Relaxed structures from a DFT study of Tc on Ge's site in GeO2 (P42/mnm)

They can include metastable forms and reference structures, such as a clean host or a free molecule. Learned potentials proposed many of the starting structures, and made any amorphous part.

A periodic cell (Ge47O96Tc, net moment 3 μB), relaxed in HSE06:
144
Lattice="0 8.8233 8.6103 8.8233 0 -8.6103 0 8.8233 -8.6103" pbc="T T T"
O 7.474 7.469 -14.35
O 7.968 5.265 -12.912
Ge 6.618 6.62 -12.917
O 5.281 7.981 -12.927
O 7.968 9.678 -12.914
Ge 8.82 4.408 -11.479
O 7.467 7.474 -11.478
Ge 4.42 8.832 -11.493
Ge 8.822 8.825 -11.478
O 5.765 10.177 -11.48
O 7.47 11.881 -11.48
Ge 8.815 13.227 -11.493
O 7.967 5.264 -10.045
Ge 6.614 6.617 -10.045
O 5.25 7.961 -10.045
O 3.549 9.661 -10.045
O 7.967 9.68 -10.045
Ge 6.617 11.029 -10.045
O 5.268 12.379 -10.045
O 7.985 14.098 -10.045
Ge 8.804 0.02 -8.6
O 7.472 3.06 -8.606
Ge 4.432 4.392 -8.6
Ge 8.82 4.408 -8.612
O 5.765 5.762 -8.607
O 7.467 7.474 -8.613
Ge 4.42 8.832 -8.598
Ge 8.822 8.825 -8.612
O 5.765 10.177 -8.611
O 3.062 11.879 -8.613
O 7.47 11.881 -8.611
Ge 8.815 13.226 -8.598
O 5.768 14.585 -8.613
O 3.082 7.493 -8.518
O 7.964 0.859 -7.168
Ge 6.617 2.206 -7.175
O 5.271 3.553 -7.168
O 3.564 5.26 -7.168
O 7.968 5.265 -7.179
Ge 6.618 6.62 -7.174
O 0.848 7.975 -7.168
O 5.281 7.981 -7.164
O 3.569 9.692 -7.164
O 7.968 9.678 -7.176
Ge 2.208 11.03 -7.174
Ge 6.617 11.029 -7.172
O 5.267 12.38 -7.176
O 7.954 14.078 -7.164
Ge 6.617 15.439 -7.174
Ge 2.206 6.617 -7.126
O 5.765 1.354 -5.742
O 3.057 3.063 -5.74
O 7.47 3.058 -5.742
Ge 4.41 4.414 -5.735
Ge 8.819 4.408 -5.747
O 1.35 5.762 -5.713
O 5.761 5.766 -5.74
O 3.061 7.473 -5.713
O 7.474 7.469 -5.74
Ge 0.002 8.821 -5.735
Ge 4.415 8.827 -5.734
O 1.354 10.172 -5.74
O 5.765 10.177 -5.738
O 3.057 11.886 -5.74
O 7.47 11.881 -5.738
Ge 4.41 13.237 -5.745
Ge 8.819 13.231 -5.734
O 5.761 14.589 -5.74
O 3.569 0.869 -4.316
Ge 2.208 2.206 -4.307
Ge 6.617 2.206 -4.309
O 0.853 3.556 -4.302
O 5.267 3.557 -4.304
O 3.559 5.264 -4.297
O 7.954 5.254 -4.316
Ge 2.206 6.618 -4.286
Ge 6.617 6.615 -4.307
O 0.853 7.971 -4.297
O 5.267 7.97 -4.302
O 3.558 9.679 -4.302
O 7.964 9.682 -4.313
Ge 2.204 11.029 -4.307
Ge 6.617 11.029 -4.306
O 0.843 12.366 -4.316
O 5.271 12.376 -4.313
O 3.564 14.083 -4.313
O 1.33 14.565 -2.963
O 3.082 16.317 -2.963
O 3.062 3.056 -2.868
Ge 4.413 4.41 -2.868
O 1.351 5.763 -2.862
O 5.768 5.761 -2.868
O 3.061 7.472 -2.862
O 7.47 7.473 -2.874
Ge 4.415 8.827 -2.869
Ge 8.804 8.843 -2.88
O 1.35 10.179 -2.868
O 5.763 10.175 -2.875
O 3.062 11.881 -2.874
O 7.472 11.883 -2.875
Ge 4.431 13.215 -2.88
O 5.765 14.585 -2.874
Ge 2.205 2.203 -1.435
O 0.852 3.555 -1.435
O 3.56 5.264 -1.435
Ge 2.206 6.617 -1.435
Ge 6.621 6.618 -1.435
O 0.852 7.971 -1.435
O 5.268 7.971 -1.435
O 3.559 9.68 -1.435
O 7.951 9.695 -1.435
Ge 2.207 11.032 -1.435
Ge 6.617 11.029 -1.435
O 0.863 12.397 -1.435
O 5.284 12.363 -1.435
O 3.604 14.042 -1.435
Tc 2.206 15.441 -1.435
O 0.807 16.839 -1.435
O 1.35 1.354 0.003
Ge 4.413 4.41 -0.002
O 1.351 5.763 -0.008
O 3.061 7.472 -0.008
O 7.47 7.473 0.003
Ge 4.415 8.827 -0.002
O 1.35 10.179 -0.002
O 5.763 10.175 0.004
O 3.062 11.881 0.003
O 1.33 14.565 0.092
O 0.853 3.556 1.431
O 3.559 5.264 1.427
Ge 2.206 6.617 1.415
O 0.853 7.971 1.427
O 5.267 7.97 1.431
O 3.558 9.679 1.431
Ge 2.204 11.029 1.436
O 0.843 12.366 1.446
O 1.35 5.762 2.843
O 3.061 7.473 2.843
Ge 0.002 8.821 2.865
Ge 4.415 8.827 2.863
O 1.354 10.172 2.87
Ge 2.206 6.618 4.256
O 0.848 7.975 4.298
O 1.35 10.177 5.737

A periodic cell (Ge47O96Tc, charge +1, net moment 2 μB), relaxed in HSE06:
144
Lattice="0 8.8233 8.6103 8.8233 0 -8.6103 0 8.8233 -8.6103" pbc="T T T"
O 7.471 7.475 -14.348
O 7.973 5.272 -12.916
Ge 6.62 6.621 -12.904
O 5.267 7.97 -12.914
O 7.972 9.675 -12.896
Ge 6.617 11.029 -12.912
Ge 8.821 4.412 -11.483
O 7.47 7.471 -11.471
Ge 4.41 8.825 -11.481
O 5.761 10.177 -11.478
O 7.469 11.886 -11.478
Ge 8.821 13.237 -11.481
O 7.97 5.259 -10.044
Ge 6.616 6.616 -10.042
O 5.257 7.97 -10.044
O 3.542 9.679 -10.042
O 7.968 9.679 -10.038
Ge 6.616 11.03 -10.044
O 5.264 12.382 -10.045
O 7.968 14.105 -10.042
O 7.476 3.047 -8.611
Ge 4.412 4.412 -8.61
O 5.76 5.76 -8.61
O 3.047 7.476 -8.61
O 7.468 7.468 -8.61
Ge 4.414 8.826 -8.61
O 5.758 10.18 -8.611
O 7.467 11.889 -8.611
Ge 8.821 13.233 -8.61
Ge 6.581 2.242 -7.173
O 5.259 3.564 -7.174
O 3.562 5.261 -7.175
O 7.97 5.257 -7.176
Ge 2.23 6.594 -7.162
Ge 6.616 6.616 -7.179
O 5.259 7.97 -7.177
O 3.546 9.676 -7.176
O 7.967 9.679 -7.184
Ge 2.234 11.049 -7.153
Ge 6.615 11.032 -7.179
O 5.261 12.385 -7.176
O 7.971 14.101 -7.176
Ge 6.597 15.413 -7.153
O 7.968 0.854 -7.146
O 0.876 7.948 -7.104
O 5.768 1.351 -5.742
O 3.061 3.061 -5.744
O 7.472 3.055 -5.742
Ge 4.41 4.414 -5.731
O 1.362 5.753 -5.73
O 5.763 5.762 -5.744
O 3.071 7.461 -5.73
O 7.471 7.47 -5.75
Ge 0.017 8.806 -5.677
Ge 4.412 8.821 -5.738
O 1.348 10.176 -5.737
O 5.756 10.181 -5.747
O 3.062 11.886 -5.728
O 7.466 11.891 -5.747
Ge 4.408 13.238 -5.74
O 5.76 14.585 -5.728
O 5.268 3.556 -4.306
O 3.562 5.262 -4.3
O 7.97 5.267 -4.307
Ge 2.215 6.608 -4.295
Ge 6.621 6.62 -4.317
O 0.862 7.961 -4.272
O 5.272 7.973 -4.305
O 3.551 9.674 -4.306
O 7.961 9.685 -4.338
Ge 2.202 11.027 -4.293
Ge 6.608 11.039 -4.316
O 0.853 12.38 -4.304
O 5.262 12.385 -4.31
O 3.556 14.091 -4.304
O 3.063 3.062 -2.883
Ge 4.415 4.408 -2.87
O 1.358 5.756 -2.863
O 5.761 5.76 -2.883
O 3.067 7.466 -2.863
O 7.475 7.471 -2.873
Ge 4.411 8.825 -2.872
Ge 8.806 8.84 -2.933
O 1.352 10.177 -2.861
O 5.753 10.186 -2.88
O 3.061 11.884 -2.867
O 7.461 11.894 -2.88
Ge 4.414 13.233 -2.88
O 1.351 14.591 -2.868
O 5.762 14.586 -2.867
O 3.056 16.295 -2.868
Ge 0.001 8.823 -2.846
Ge 2.226 2.234 -1.457
Ge 6.589 6.598 -1.457
O 7.948 9.699 -1.506
O 0.855 16.793 -1.464
O 0.852 3.546 -1.435
O 3.562 5.261 -1.434
Ge 2.209 6.615 -1.432
O 0.856 7.967 -1.426
O 5.277 7.971 -1.435
O 3.564 9.677 -1.433
Ge 2.207 11.03 -1.432
Ge 6.594 11.053 -1.449
O 0.853 12.39 -1.434
O 5.261 12.385 -1.435
O 3.564 14.082 -1.436
Ge 2.242 15.404 -1.438
Tc 0 0 0
O 1.358 1.357 0
O 3.058 3.058 0
Ge 0.002 4.414 0
Ge 4.412 4.412 0
O 1.357 5.758 0.001
O 5.765 5.765 0
O 3.066 7.467 0.001
O 7.466 7.466 0
Ge 0 8.823 0
Ge 4.41 8.821 0
O 1.355 10.179 0
O 5.777 10.171 0
O 3.063 11.887 0
O 1.348 14.6 0
O 0.856 3.542 1.431
O 3.559 5.264 1.435
Ge 2.207 6.616 1.434
O 0.856 7.968 1.427
O 5.281 7.968 1.432
O 3.566 9.677 1.434
Ge 2.207 11.031 1.432
O 0.854 12.387 1.433
Ge -0.001 8.824 2.846
Ge 0.002 4.41 2.87
O 1.354 5.761 2.868
O 3.063 7.469 2.868
Ge 4.413 8.821 2.87
O 1.353 10.175 2.861
Ge 0.002 13.234 2.872
Ge 2.206 6.617 4.302
O 0.851 7.972 4.285
O 3.557 9.676 4.304
Ge 2.204 11.025 4.293
O 0.85 12.375 4.306
O 1.353 10.172 5.737

A periodic cell (Ge47O96Tc, charge +2, net moment 1 μB), relaxed in HSE06:
144
Lattice="0 8.8233 8.6103 8.8233 0 -8.6103 0 8.8233 -8.6103" pbc="T T T"
O 7.475 7.475 -14.321
O 7.969 5.266 -12.904
Ge 6.618 6.617 -12.882
O 5.266 7.969 -12.904
O 7.975 9.685 -12.911
O 7.474 7.474 -11.47
Ge 4.41 8.825 -11.475
O 5.767 10.188 -11.479
O 7.472 11.909 -11.475
O 7.974 5.26 -10.045
Ge 6.618 6.617 -10.045
O 5.261 7.974 -10.045
O 3.553 9.682 -10.045
O 7.978 9.687 -10.045
Ge 6.624 11.023 -10.045
O 5.269 12.397 -10.045
O 7.945 14.113 -10.045
O 7.469 3.047 -8.612
O 5.761 5.761 -8.621
O 3.047 7.468 -8.612
O 7.474 7.474 -8.621
Ge 4.41 8.825 -8.616
Ge 0.051 8.874 -8.606
O 5.767 10.188 -8.612
O 7.472 11.909 -8.616
Ge 4.361 13.183 -8.606
O 5.769 14.592 -8.594
O 7.466 16.29 -8.594
O 7.967 0.845 -7.179
Ge 6.615 2.205 -7.174
O 5.26 3.549 -7.18
O 3.55 5.26 -7.18
O 7.969 5.266 -7.187
Ge 2.205 6.615 -7.174
Ge 6.618 6.617 -7.209
O 0.845 7.967 -7.179
O 5.266 7.969 -7.187
O 3.556 9.679 -7.181
O 7.975 9.685 -7.18
Ge 2.206 11.029 -7.16
Ge 6.62 11.03 -7.174
O 5.268 12.39 -7.179
O 7.96 14.098 -7.178
Ge 6.618 15.441 -7.09
Ge 8.819 4.416 -5.76
O 5.76 5.76 -5.77
O 7.475 7.475 -5.77
Ge 4.416 8.819 -5.76
O 5.766 1.348 -5.739
O 3.06 3.059 -5.741
O 7.469 3.064 -5.741
Ge 4.406 4.406 -5.747
O 1.348 5.766 -5.739
O 3.064 7.469 -5.741
Ge 0.006 8.829 -5.733
O 1.352 10.175 -5.74
O 5.766 10.171 -5.741
O 3.06 11.883 -5.74
O 7.469 11.887 -5.739
Ge 4.406 13.229 -5.733
Ge 8.819 13.239 -5.72
O 5.76 14.583 -5.711
Ge 6.618 6.617 -4.391
O 3.556 0.855 -4.299
Ge 6.62 2.206 -4.306
O 0.856 3.556 -4.299
O 5.268 3.566 -4.302
O 3.567 5.268 -4.302
O 7.96 5.275 -4.302
Ge 2.207 6.62 -4.306
O 0.862 7.975 -4.301
O 5.275 7.96 -4.302
O 3.556 9.679 -4.326
O 7.967 9.668 -4.301
Ge 2.206 11.029 -4.306
Ge 6.615 11.028 -4.306
O 0.856 12.379 -4.326
O 5.26 12.373 -4.301
O 3.55 14.083 -4.301
O 3.05 3.049 -2.871
Ge 0.002 4.41 -2.865
Ge 4.36 4.36 -2.875
O 1.365 5.766 -2.869
O 5.769 5.768 -2.887
O 3.087 7.471 -2.865
O 7.467 7.466 -2.887
Ge 0.002 8.825 -2.868
Ge 4.377 8.857 -2.905
O 5.764 10.148 -2.865
O 1.357 10.18 -2.869
O 3.055 11.878 -2.869
O 7.469 11.87 -2.869
Ge 0.034 13.201 -2.905
Ge 4.41 13.233 -2.868
O 1.326 14.586 -2.865
O 5.761 14.584 -2.86
O 3.047 16.292 -2.869
Ge 2.206 2.206 -1.435
O 0.859 3.552 -1.435
O 3.574 5.269 -1.435
Ge 2.201 6.623 -1.435
Tc 6.617 6.618 -1.435
O 5.29 7.945 -1.435
O 0.864 7.977 -1.435
O 3.57 9.665 -1.435
O 7.966 9.661 -1.435
Ge 2.206 11.029 -1.435
Ge 6.611 11.034 -1.435
O 0.842 12.393 -1.435
O 5.258 12.371 -1.435
O 3.548 14.081 -1.435
Ge 2.212 15.434 -1.435
O 0.838 16.789 -1.435
O 1.362 1.362 0.001
O 3.05 3.049 0.001
Ge 0.002 4.41 -0.005
O 1.365 5.766 -0.001
O 3.087 7.471 -0.006
Ge 0.002 8.825 -0.002
Ge 4.377 8.857 0.035
O 5.764 10.148 -0.006
O 1.357 10.18 -0.001
O 3.055 11.878 -0.001
Ge 0.034 13.201 0.035
Ge 4.41 13.233 -0.002
O 1.326 14.586 -0.006
O 0.856 3.556 1.429
O 3.567 5.268 1.431
Ge 2.207 6.62 1.436
O 0.862 7.975 1.431
O 5.275 7.96 1.432
Ge 2.206 11.029 1.436
O 3.556 9.679 1.456
O 0.856 12.379 1.456
O 1.348 5.766 2.869
O 3.064 7.469 2.871
Ge 0.006 8.829 2.863
Ge 4.416 8.819 2.89
O 1.352 10.175 2.87
Ge 2.205 6.615 4.304
O 0.845 7.967 4.309
Ge 2.206 11.029 4.29
Ge 0.052 8.874 5.736
O 1.362 10.185 5.739

A periodic cell (Ge47O96Tc, charge +2, net moment 1 μB), relaxed in HSE06:
144
Lattice="0 8.8233 8.6103 8.8233 0 -8.6103 0 8.8233 -8.6103" pbc="T T T"
O 7.48 7.48 -14.355
O 7.972 5.27 -12.916
Ge 6.622 6.621 -12.897
O 5.27 7.971 -12.916
O 7.966 9.681 -12.887
O 7.472 7.471 -11.47
Ge 4.411 8.825 -11.483
O 5.755 10.181 -11.477
O 7.465 11.891 -11.477
Ge 8.821 13.236 -11.483
O 7.972 5.253 -10.045
Ge 6.616 6.616 -10.041
O 5.253 7.972 -10.045
O 3.531 9.677 -10.041
O 7.967 9.68 -10.036
Ge 6.616 11.031 -10.044
O 5.261 12.386 -10.044
O 7.969 14.116 -10.041
O 7.475 3.043 -8.611
Ge 4.412 4.411 -8.611
O 5.758 5.758 -8.611
O 3.044 7.475 -8.611
O 7.467 7.466 -8.611
Ge 4.417 8.829 -8.611
O 5.754 10.183 -8.611
O 7.463 11.893 -8.611
Ge 8.818 13.229 -8.611
O 7.975 0.849 -7.159
Ge 6.567 2.257 -7.172
O 5.256 3.567 -7.175
O 3.568 5.256 -7.175
O 7.972 5.253 -7.178
Ge 2.257 6.566 -7.172
Ge 6.616 6.616 -7.182
O 0.849 7.974 -7.16
O 5.253 7.972 -7.178
O 3.531 9.677 -7.182
O 7.967 9.68 -7.187
Ge 6.616 11.031 -7.179
O 5.261 12.386 -7.178
O 7.969 14.115 -7.182
Ge 2.24 11.063 -7.142
Ge 6.584 15.407 -7.142
O 7.472 7.471 -5.753
O 5.773 1.35 -5.745
O 3.061 3.061 -5.747
O 7.473 3.051 -5.745
Ge 4.412 4.411 -5.727
O 1.35 5.772 -5.745
O 5.762 5.762 -5.747
O 3.051 7.473 -5.745
Ge 0 8.823 -5.656
Ge 4.411 8.825 -5.74
O 1.343 10.166 -5.744
O 5.755 10.181 -5.746
O 3.062 11.885 -5.721
O 7.465 11.891 -5.746
Ge 4.412 13.235 -5.74
Ge 8.821 13.236 -5.74
O 5.762 14.585 -5.721
Ge 6.612 2.212 -4.299
O 5.266 3.558 -4.306
O 3.558 5.265 -4.306
O 7.972 5.27 -4.307
Ge 2.212 6.611 -4.299
Ge 6.622 6.621 -4.326
O 0.858 7.965 -4.276
O 5.27 7.971 -4.307
O 3.554 9.675 -4.305
O 7.966 9.681 -4.336
Ge 2.202 11.025 -4.286
Ge 6.612 11.035 -4.314
O 0.852 12.377 -4.305
O 5.266 12.381 -4.307
O 3.558 14.089 -4.307
Ge 2.212 15.435 -4.314
O 3.062 3.061 -2.892
Ge 0.002 4.411 -2.872
Ge 4.412 4.412 -2.872
O 1.358 5.755 -2.866
O 5.762 5.762 -2.892
O 3.068 7.465 -2.866
O 7.48 7.48 -2.868
Ge 4.413 8.821 -2.872
O 1.352 10.175 -2.859
O 5.773 10.173 -2.868
O 3.061 11.884 -2.865
O 7.474 11.874 -2.868
Ge 4.412 13.235 -2.886
O 1.35 14.595 -2.868
O 5.762 14.585 -2.865
O 3.051 16.296 -2.868
Ge 0 8.823 -2.838
Ge 2.24 2.24 -1.471
Ge 6.584 6.584 -1.471
O 7.975 9.672 -1.453
O 0.849 16.797 -1.453
O 0.854 3.531 -1.431
O 3.563 5.26 -1.434
Ge 2.208 6.615 -1.434
O 0.857 7.966 -1.426
O 5.292 7.969 -1.431
O 3.57 9.674 -1.435
Ge 2.208 11.031 -1.431
Ge 6.567 11.08 -1.441
O 0.851 12.393 -1.435
O 5.256 12.391 -1.437
O 3.568 14.079 -1.437
Ge 2.257 15.39 -1.441
Tc 0 0 -0.001
O 1.328 1.328 -0.001
O 3.047 3.047 -0.001
Ge 0.006 4.417 -0.001
Ge 4.412 4.412 -0.001
O 1.36 5.754 -0.001
O 5.777 5.776 -0.001
O 3.07 7.463 -0.001
O 7.496 7.495 -0.001
Ge 0 8.823 -0.001
Ge 4.406 8.817 -0.001
O 1.357 10.18 -0.001
O 5.78 10.171 -0.001
O 3.065 11.888 -0.001
O 1.348 14.603 -0.001
O 0.854 3.531 1.428
O 3.563 5.26 1.432
Ge 2.208 6.615 1.432
O 0.857 7.966 1.423
O 5.292 7.969 1.428
O 3.57 9.674 1.433
Ge 2.208 11.031 1.429
O 0.851 12.393 1.433
Ge 0 8.823 2.836
Ge 0.002 4.411 2.87
O 1.358 5.755 2.864
O 3.068 7.465 2.864
Ge 4.413 8.821 2.87
O 1.352 10.175 2.857
O 0.858 7.965 4.274
O 3.554 9.675 4.303
Ge 2.202 11.025 4.284
O 0.852 12.377 4.303
Ge 0 8.823 5.654
O 1.343 10.166 5.742

A periodic cell (Ge47O96Tc, charge +1, net moment 2 μB), relaxed in HSE06:
144
Lattice="0 8.8233 8.6103 8.8233 0 -8.6103 0 8.8233 -8.6103" pbc="T T T"
O 7.472 7.47 -14.35
O 7.968 9.678 -12.913
Ge 8.822 4.41 -11.481
O 7.462 7.471 -11.48
Ge 8.822 8.825 -11.478
Ge 4.448 8.86 -11.484
O 5.77 10.182 -11.483
O 7.467 11.879 -11.481
Ge 8.799 13.211 -11.495
O 7.963 5.261 -10.048
Ge 6.619 6.615 -10.046
O 5.252 7.965 -10.046
O 3.553 9.664 -10.046
O 7.965 9.681 -10.046
Ge 6.617 11.029 -10.046
O 5.269 12.377 -10.046
O 7.982 14.093 -10.047
Ge 8.803 0.029 -8.589
O 7.467 3.056 -8.611
Ge 4.44 4.392 -8.589
Ge 8.82 4.408 -8.615
O 5.752 5.765 -8.612
O 7.465 7.471 -8.613
Ge 4.435 8.847 -8.598
Ge 8.821 8.825 -8.615
O 1.353 10.164 -8.612
O 5.768 10.18 -8.611
O 3.059 11.877 -8.613
O 7.464 11.876 -8.61
Ge 8.786 13.198 -8.609
O 5.772 14.588 -8.612
O 7.487 16.297 -8.615
O 3.081 7.493 -8.54
O 7.966 0.856 -7.163
Ge 6.614 2.202 -7.176
O 5.268 3.554 -7.163
O 3.553 5.265 -7.174
O 7.961 5.26 -7.183
Ge 6.618 6.62 -7.174
O 0.853 7.965 -7.174
O 5.277 7.98 -7.167
O 3.568 9.688 -7.167
O 7.968 9.679 -7.18
Ge 2.208 11.03 -7.174
Ge 6.615 11.027 -7.167
O 5.267 12.38 -7.18
O 7.974 14.09 -7.179
Ge 6.619 15.443 -7.176
Ge 2.223 6.635 -7.114
Ge 8.814 4.402 -5.752
Ge 4.409 13.239 -5.753
O 5.761 1.35 -5.74
O 3.058 3.06 -5.74
O 7.467 3.056 -5.746
Ge 4.408 4.414 -5.729
O 1.355 5.767 -5.722
O 5.757 5.767 -5.742
O 3.067 7.479 -5.708
O 7.477 7.468 -5.741
Ge 0.002 8.82 -5.729
Ge 4.421 8.833 -5.731
O 1.355 10.169 -5.742
O 5.767 10.179 -5.737
O 3.056 11.889 -5.741
O 7.473 11.885 -5.743
O 5.763 14.588 -5.743
Ge 6.619 2.208 -4.316
O 5.266 3.556 -4.303
O 3.557 5.265 -4.297
O 7.958 5.255 -4.316
Ge 2.206 6.618 -4.282
Ge 6.616 6.615 -4.308
O 0.853 7.969 -4.297
O 5.273 7.975 -4.3
O 3.563 9.685 -4.3
O 7.967 9.681 -4.319
Ge 2.204 11.028 -4.308
Ge 6.621 11.033 -4.307
O 0.843 12.37 -4.316
O 5.269 12.379 -4.319
O 3.558 14.093 -4.309
O 7.967 14.088 -4.304
Ge 6.616 15.439 -4.307
O 5.261 16.792 -4.304
O 3.059 3.051 -2.87
Ge 4.413 4.411 -2.868
O 1.35 5.762 -2.863
O 5.77 5.764 -2.869
O 3.061 7.473 -2.862
O 7.483 7.47 -2.871
Ge 4.415 8.827 -2.868
Ge 8.795 8.844 -2.894
O 1.352 10.182 -2.869
O 5.767 10.179 -2.871
O 3.058 11.895 -2.871
O 7.47 11.882 -2.872
Ge 4.432 13.206 -2.894
O 1.33 14.565 -2.943
O 5.748 14.585 -2.868
O 3.06 16.295 -2.899
Ge 2.203 2.208 -1.436
O 0.849 3.552 -1.437
O 3.561 5.262 -1.436
Ge 2.206 6.618 -1.436
Ge 6.615 6.62 -1.436
O 0.85 7.973 -1.436
O 5.271 7.974 -1.435
O 3.562 9.683 -1.435
O 7.97 9.677 -1.436
Ge 2.208 11.027 -1.436
Ge 6.617 11.029 -1.436
O 0.858 12.394 -1.437
O 5.265 12.382 -1.436
O 3.563 14.083 -1.436
Tc 2.206 15.441 -1.436
O 0.848 16.798 -1.436
Ge 4.413 4.41 -0.004
O 1.35 5.762 -0.01
O 3.061 7.473 -0.009
Ge 4.413 8.825 -0.002
O 1.353 10.184 -0.002
O 5.764 10.176 0
O 3.061 11.899 -0.005
O 1.351 14.587 0.027
O 0.848 3.55 1.427
O 3.559 5.266 1.425
Ge 2.205 6.617 1.409
O 0.854 7.971 1.425
O 5.268 7.971 1.432
O 3.559 9.68 1.432
Ge 2.208 11.031 1.434
O 0.855 12.386 1.432
O 1.344 5.756 2.836
O 3.056 7.468 2.85
Ge 0.004 8.821 2.857
Ge 4.411 8.823 2.866
O 1.353 10.175 2.867
Ge 0 13.235 2.872
Ge 2.188 6.6 4.241
O 0.858 7.97 4.301
O 3.557 9.673 4.306
Ge 2.203 11.028 4.304
O 0.852 12.378 4.306
O 1.35 10.16 5.743

A periodic cell (Ge47O96Tc, charge -1, net moment 2 μB), relaxed in HSE06:
144
Lattice="0 8.8233 8.6103 8.8233 0 -8.6103 0 8.8233 -8.6103" pbc="T T T"
O 7.475 7.469 -14.352
O 7.967 5.266 -12.911
Ge 6.617 6.623 -12.919
O 5.295 7.988 -12.938
O 7.969 9.678 -12.917
Ge 8.819 4.408 -11.479
O 7.471 7.474 -11.479
Ge 4.396 8.808 -11.496
Ge 8.822 8.825 -11.48
O 5.762 10.174 -11.48
O 7.473 11.885 -11.48
O 7.967 5.266 -10.046
Ge 6.607 6.622 -10.046
O 5.255 7.963 -10.047
O 3.551 9.667 -10.046
O 7.969 9.677 -10.046
Ge 6.617 11.029 -10.046
O 5.265 12.381 -10.046
O 7.98 14.095 -10.046
Ge 8.807 0.016 -8.607
O 7.473 3.062 -8.606
Ge 4.427 4.396 -8.607
Ge 8.819 4.408 -8.614
O 5.772 5.763 -8.606
O 7.471 7.474 -8.614
Ge 4.396 8.808 -8.597
Ge 8.822 8.825 -8.613
O 5.762 10.174 -8.613
O 7.473 11.884 -8.613
O 3.093 7.505 -8.481
O 7.961 0.862 -7.173
Ge 6.617 2.206 -7.175
O 5.274 3.549 -7.173
O 3.573 5.25 -7.165
O 7.967 5.266 -7.182
Ge 6.616 6.623 -7.174
O 0.838 7.985 -7.165
O 5.295 7.988 -7.155
O 3.577 9.707 -7.155
O 7.969 9.678 -7.176
Ge 2.211 11.028 -7.174
Ge 6.617 11.029 -7.179
O 5.266 12.381 -7.176
O 7.94 14.07 -7.155
Ge 6.618 15.435 -7.174
Ge 2.206 6.618 -7.145
O 5.766 1.355 -5.744
O 3.057 3.064 -5.742
O 7.469 3.057 -5.744
Ge 4.411 4.412 -5.74
Ge 8.821 4.41 -5.749
O 1.35 5.762 -5.707
O 5.76 5.766 -5.742
O 3.061 7.473 -5.707
O 7.475 7.469 -5.741
Ge 0 8.823 -5.74
Ge 4.414 8.825 -5.734
O 1.355 10.172 -5.742
O 5.766 10.178 -5.738
O 3.057 11.887 -5.741
O 7.469 11.881 -5.738
Ge 4.411 13.235 -5.742
Ge 8.821 13.233 -5.734
O 5.76 14.59 -5.741
O 3.576 0.883 -4.328
Ge 2.211 2.205 -4.308
Ge 6.617 2.206 -4.304
O 0.854 3.556 -4.301
O 5.266 3.557 -4.307
O 7.94 5.247 -4.328
O 3.56 5.263 -4.298
Ge 2.206 6.618 -4.291
Ge 6.618 6.612 -4.308
O 0.851 7.972 -4.298
O 5.267 7.969 -4.301
O 3.557 9.679 -4.301
O 7.961 9.686 -4.31
Ge 2.2 11.03 -4.308
Ge 6.617 11.029 -4.308
O 0.835 12.352 -4.328
O 5.274 12.373 -4.31
O 3.573 14.073 -4.318
O 1.319 14.554 -3.002
O 3.092 16.328 -3.002
O 3.062 3.059 -2.869
Ge 4.413 4.41 -2.87
O 1.351 5.763 -2.863
O 5.764 5.761 -2.869
O 3.06 7.472 -2.863
O 7.463 7.473 -2.877
Ge 4.416 8.828 -2.869
Ge 8.807 8.839 -2.876
O 1.349 10.176 -2.869
O 5.761 10.173 -2.877
O 3.061 11.875 -2.877
O 7.473 11.885 -2.877
Ge 4.427 13.219 -2.876
Ge 0.015 13.25 -2.886
O 5.772 14.586 -2.877
Ge 2.21 2.196 -1.436
O 0.854 3.556 -1.436
O 3.558 5.265 -1.436
Ge 2.206 6.618 -1.436
Ge 6.627 6.613 -1.436
O 0.853 7.97 -1.436
O 5.267 7.969 -1.436
O 3.557 9.679 -1.436
O 7.942 9.705 -1.436
Ge 2.201 11.039 -1.436
Ge 6.617 11.029 -1.436
O 0.86 12.392 -1.436
O 5.293 12.354 -1.436
O 3.62 14.027 -1.436
Tc 2.206 15.441 -1.436
O 0.792 16.855 -1.436
O 1.351 1.36 0.005
O 3.062 3.059 -0.004
Ge 4.413 4.41 -0.002
O 1.351 5.763 -0.009
O 5.764 5.761 -0.004
O 3.06 7.472 -0.009
O 7.463 7.473 0.005
Ge 4.416 8.827 -0.003
O 1.349 10.176 -0.004
O 5.761 10.173 0.004
O 3.061 11.875 0.005
Ge 0.015 13.25 0.014
O 1.319 14.554 0.13
O 0.854 3.556 1.429
O 3.56 5.263 1.425
Ge 2.206 6.618 1.419
O 0.851 7.972 1.425
O 5.267 7.969 1.429
O 3.557 9.679 1.429
Ge 2.2 11.03 1.436
O 0.835 12.352 1.455
O 1.35 5.762 2.835
O 3.061 7.473 2.835
Ge 0 8.823 2.868
Ge 4.414 8.825 2.862
O 1.355 10.172 2.869
Ge 2.206 6.618 4.272
O 0.838 7.985 4.292
O 1.351 10.184 5.733
